Simulation summary

formula; symmetry; method; result
Al3 Sc12 Y1; P4/mmm; r2SCAN; "EFG V_zz (Y) -3.61 ×10²¹ V/m²; η_Q(Y) 0.00"
Mg3ZnS4; P-43m; r2SCAN; "EFG V_zz (Mg) 0.32 ×10²¹ V/m²; η_Q(Mg) 0.00; absolute value of eQV_zz/h at the magnesium nucleus 1.55 MHz; frequency of the uppermost Mg NQR line 0.466 MHz; EFG V_zz (Zn) 0.00 ×10²¹ V/m²; EFG V_zz (S) 4.19 ×10²¹ V/m²"